| crystal | space group | case | method | remark | result |
|---|---|---|---|---|---|
| Ga$_{2}$Ge$_{2}$O$_{7}$ | #12 | - | DFT-HSE06 | - | calculated energy band gap 4.5 eV |
| Y$_{3}$NiIn$_{5}$ (10$\bar{1}$0) | #189 | 6.4 Å film | DFT-PBEsol | - | surface formation energy 1.1 J m⁻² |
| La$_{2}$AgCu$_{3}$As$_{4}$ | #115 | - | DFT-PBEsol | - | DOS within ~0.4 eV of E$_{F}$ 0.228 states/eV per atom |
| In$_{3}$GaP$_{3}$As | #38 | neutral missing P atom (VP) (next to 4 In), 32-atom cell, from the pure elements | DFT-HSE06 | doubtful: it includes the strain energy of another functional's geometry | formation energy E$_{f}$ 2.7 eV |